Ag₂CrBr₆ (space group R3̄), freestanding sheet, layer count 1 / HSE06 / theoretical band gap: 0.00 eV